Calculated properties

formula	space group	functional	formation energy [eV per atom]
ThIr2Si2	I4/mmm	DFT-r2SCAN	-1.1
lead hafnate	R3c, no. 161	DFT-PBE	-2.5
Pb2GeS4	P2_1/c, no. 14	r2SCAN+rVV10	-0.6
Ca3MoO6	R-3	DFT-r2SCAN	-2.9